Simulation summary

HgRbSbCl6 (P312), 121Sb Mössbauer parameters
functional: r²SCAN+rVV10
isomer shift at Sb nuclei (InSb standard): -10.88 mm/s
nuclear quadrupole coupling constant of antimony: -0.02 mm/s
electric field gradient Vzz at Sb: 0.054 ×10²¹ V/m²
η of the EFG at Sb: 0.00